r2SCAN molecular dynamics run on α-cristobalite SiO2(101) with trimethylsiloxy and OH coverages of 2.4 and 2.4 nm⁻², one impact of a neutral 25 eV Ar atom, normal incidence, aimed 0.1 Å from the highest Si atom, on a line passing 0.87 Å from H 2.2 Å above the top and 1.28 Å from C 1.2 Å above the top, slab at 0 K (remark: not checked against measurements; a longer run might end differently; one trajectory, not a mean) finished: number of ruptured slab bonds left unhealed between the remaining atoms after relaxation = 0.00, number of bonds formed in the slab between the remaining atoms after relaxation = 0.00
HSE06 ΔSCF on r2SCAN+rVV10 geometries run on bare monoclinic HfO2(-111), C atom (in C3H9OSi; bonded to 3 H and Si; C-Si 1.86 Å; one of 2 alike) of reacted SiMe3(OH) (split into C3H9OSi (on Hf) and H (on O)), coverage 0.76 per nm² (remark: its lab check passed, but had no case like this; other products may be lower) finished: C 1s binding energy (referenced to the vacuum level of the adsorbate-free surface, calibrated to one measured line) = 288.94 eV